crystal	symmetry	case	method	volumetric change [%]
In2Al3N5	R-3m	7.5 GPa	DFT-r2SCAN	-2.960
GaAlPSb	P-4m2	6 GPa	DFT-r2SCAN	-7.181
Mg2AgInSe4	I-42m	2 GPa	DFT-r2SCAN	-3.629
Sc2InN3	I4/mmm	5 GPa	DFT-r2SCAN	-2.333
PdNi2Sn4	R-3m	at 8 GPa	DFT-r2SCAN	-6.009
rhombohedral graphite (C)	R-3m	at 2 GPa	r2SCAN+rVV10	-3.808
Ac2O3	P-3m1	at 4 GPa	DFT-HSE06	-3.593
Hf2ZnN	P6_3/mmc	1.5 GPa	DFT-r2SCAN	-0.962
bismuth oxyselenide	I4/mmm	10 GPa	DFT-r2SCAN	-8.949
lead tetrachloride	I-42m	4.5 GPa	HSE06+D3	-27.57
ScInN2	I41/amd	at 7.5 GPa	DFT-r2SCAN	-3.456
quartz (silica)	P3_221	1.5 GPa	DFT-r2SCAN	-3.542